Crystal  Symmetry  Case  Functional  E_vac − EF [eV]
Al3C3Sc4Y2(1 1 0) surface  C2/c  Al-terminated, with Y, C, Y, Al, Y, C, Sc, Sc and C beneath  r2SCAN meta-GGA  3.09